Computed values

| compound | symmetry | method | extraordinary minus ordinary refractive index |
|---|---|---|---|
| GaIrTiMg | F$\bar{4}$3m, #216 | GAM | 0.000 |
| Zn$_6$GeO$_8$ | Fm$\bar{3}$m, #225 | DFT-PBEsol | 0.000 |